DFT results

At the r²SCAN+rVV10 level, the reaction Ru(tmm)(CO)3 → Ru(tmm)(CO)2* + CO* (Ru(tmm)(CO)3 = tricarbonyl(trimethylenemethane)ruthenium) at a full inhibitor layer of p-toluidine (bound by toluidine → C7H8N* + ½ H2; 5.6 per nm²) on TiN(100) (clean surface) (surface cell area 1.78 nm²) (remark: not checked against measurements; a surface atom is drawn up, over an unknown barrier; from a constrained structure, not a true saddle; its electronic state is in doubt) shows a TS energy relative to separated reactants of 6.13 eV, a reaction barrier from the adsorbed state of 6.51 eV and an ETS(inhibited) − ETS(uninhibited), each at its best site of 6.90 eV.
According to optB88-vdW//r²SCAN+rVV10, the reaction [C4H9S]* + SiH3(NSi2H6) → NSi2H6* + [C4H9S]SiH3 at a full inhibitor layer of butanethiol (bound by BuSH → C4H9S* + ½ H2; 6.1 per nm²), less one molecule per cell, on clean copper (111) surface (surface cell area 1.48 nm²) (remark: not checked against measurements; an unconfirmed saddle; other bonds change too) has a TS energy relative to separated reactants of 1.98 eV and a reaction barrier from the adsorbed state of 2.63 eV.
According to r²SCAN+rVV10, the reaction Rh(acac)3 → Rh(acac)2* + acac* (Rh(acac)3 = tris(acetylacetonato)rhodium) at a full inhibitor layer of aniline (bound by aniline → C6H6N* + ½ H2; 1.9 per nm²) on clean ruthenium (0001) surface (surface cell area 1.57 nm²) has a shorter of the two Rh-O distances involved in the reaction at the transition state of 2.55 Å, a longer of the two reacting Rh-O distances at the TS of 3.09 Å, a TS bond length of the reacting Rh–Ru pair of 2.41 Å and a TS bond length of the reacting O–Ru pair of 2.25 Å.
At the rev-vdW-DF2//r²SCAN+rVV10 level, tetrakis(dimethylamido)hafnium adsorbed on a full inhibitor layer of octylphosphonic acid (bound by OctPO3H2 + OH* → PC8H18O3* + H2O; 4.1 per nm²), less one molecule per cell, on amorphous SiO2 with 4.1 OH per nm² (1.45 nm² cell) (remark: not checked against measurements; one patch of a glass that a learned potential made; the reference layer relaxed to a lower form; the slab has a lower form) shows an adsorption energy for molecular (undissociated) adsorption, negative if favourable of -0.72 eV.
According to transition-state theory on HSE06-D3(BJ)//r²SCAN+rVV10, MoCl5 adsorbed on a full inhibitor layer of butanethiol (bound by BuSH + F* → C4H9S* + HF; 4.2 per nm²) on fluorine-functionalized amorphous HfO₂ at a coverage of 6.7 F/nm² (surface cell area 1.19 nm²) (remark: not checked against measurements; one patch of a glass that a learned potential made; the slab has a lower form; with estimated vibrations) has an Arrhenius activation energy Ea,des for desorption of the intact molecule, T = 400 °C of 0.65 eV, a log10 of the molecular desorption rate constant in s⁻¹ at 250 °C of 10.2, a log10 of the molecular desorption rate constant in s⁻¹ at 400 °C of 11.7 and a log10 of the molecular desorption rate constant in s⁻¹ at 550 °C of 12.5.
According to r²SCAN+rVV10, a full inhibitor layer of 1-hexene (bound by BuCHCH2 → BuCHCH2*) on bare Mo(110) (1.54 nm² cell, 3.3 molecules per nm²) (remark: this method missed its lab check on layers' densities and losses; another form of the layer is likelier) has an average reaction energy per molecule of -2.13 eV.
At the transition-state theory on HSE06-D3(BJ)//r²SCAN+rVV10 level, the reaction Ru(tmm)(CO)3 → Ru(tmm)(CO)2* + CO (Ru(tmm)(CO)3 = tricarbonyl(trimethylenemethane)ruthenium) on a-MoO₃ with 4.1 OH/nm² (Mo native oxide model) (1.46 nm² periodic slab, gas held at 10 Pa) (remark: r2SCAN+rVV10 missed its lab check on sticking probabilities; an approximate top, which may be no true saddle; its electronic state is in doubt; one patch of a glass that a learned potential made) shows a log10 of the site-normalised net rate (s⁻¹) at 150 °C, parallel reactions not considered of -12.7, a log10 of the site-normalised net rate (s⁻¹) at 250 °C, parallel reactions not considered of -10.2, a log10 of the site-normalised net rate (s⁻¹) at 350 °C, parallel reactions not considered of -8.5 and a log10 of the site-normalised net rate (s⁻¹) at 450 °C, parallel reactions not considered of -7.2.
At the rev-vdW-DF2//r²SCAN+rVV10 level, the reaction MoCl5 → MoCl4* + Cl* at a full inhibitor layer of octylphosphonic acid (bound by OctPO3H2 → PC8H18O3* + ½ H2; 5.4 per nm²), less one molecule per cell, on bare W(110) (1.48 nm² cell) (remark: not checked against measurements; an inhibitor lifts off the surface, over an unknown barrier; from a constrained structure, not a true saddle; includes a rearrangement of the surface; other bonds change too; the inhibitors move aside, over an unknown barrier; the reference layer relaxed to a lower form; the top may be a constrained point on the way into the layer; the top may be too high) shows a TS energy relative to separated reactants of -0.04 eV and an ETS(inhibited) − ETS(uninhibited), each at its best site of 6.10 eV.
At the transition-state theory on HSE06-D3(BJ)//r²SCAN+rVV10 level, Mo(CO)6 adsorbed on germanium (100) surface, 2×1 dimer reconstruction, with one hydrogen atom on each dimer atom (1.28 nm² periodic slab, gas held at 10 Pa) (remark: not checked against measurements) shows a log10(equilibrium coverage) of the molecularly adsorbed species at 250 °C, as a fraction of sites and with reactions neglected of -7.8.
At the transition-state theory on r²SCAN+rVV10 level, the reaction Mo(cht)(CO)2* + H2 → Mo(cht)(CO)(H2)* + CO on Si(100)-(2×1), with one H on each dimer atom, carrying the product of Mo(cht)(CO)3 → Mo(cht)(CO)2* + CO (1.18 nm² periodic slab, gas held at 10 Pa) (remark: not checked against measurements; the saddle may be that of another motion; with estimated vibrations) shows a log10 of the forward prefactor in s⁻¹ at 250 °C, with the adsorbed state as the initial state of 12.9 and a log10 of the rate constant from the adsorbed state in s⁻¹ at 250 °C of -4.6.
According to transition-state theory on rev-vdW-DF2//r²SCAN+rVV10, H2 adsorbed on a full inhibitor layer of butanethiol (bound by BuSH + OH* → C4H9S* + H2O; 3.8 per nm²) on disordered RuO2 layer on Ru(0001), with 3.8 OH per nm² (a model of ruthenium's native oxide) (1.57 nm² cell, gas at 10 Pa) (remark: r2SCAN+rVV10 missed its lab check on layers' densities and losses; a structure isn't fully relaxed; its electronic state is in doubt; one patch of a glass that a learned potential made) has a log10(equilibrium coverage) of the molecularly adsorbed species at 250 °C, as a fraction of sites and with reactions neglected of -9.0.
At the transition-state theory on rev-vdW-DF2//r²SCAN+rVV10 level, the reaction MoCl5 → MoCl4* + Cl* at a full inhibitor layer of ethanol (bound by EtOH + OH* → C2H5O* + H2O; 3.4 per nm²), less one molecule per cell, on amorphous WO3 with 4.1 OH per nm² (a model of tungsten's native oxide) (1.46 nm² cell, gas at 10 Pa) (remark: not checked against measurements; a lower path may exist; one patch of a glass that a learned potential made; the product can fall back, so it assumes a further step that takes 1 s; the top may be a constrained point on the way into the layer; with estimated vibrations) shows a log10 of the site-normalised net rate (s⁻¹) at 250 °C, parallel reactions not considered of -5.7, a log10 of the site-normalised net rate (s⁻¹) at 400 °C, parallel reactions not considered of -7.4 and a log10 of the site-normalised net rate (s⁻¹) at 550 °C, parallel reactions not considered of -8.5.
At the optB88-vdW//r²SCAN+rVV10 level, the reaction Ge-H* + MoO2Cl2 → Ge-MoO2Cl* + HCl on Si₀.₅Ge₀.₅(100):OH,H with OH on Si and H on Ge in each dimer, alternating sides along the row (surface cell area 1.22 nm²) (remark: r2SCAN+rVV10 missed its lab check on barriers; a lower path may exist; a lower, reacted state exists; one random arrangement of the alloy) shows a reaction barrier from the adsorbed state of 1.12 eV.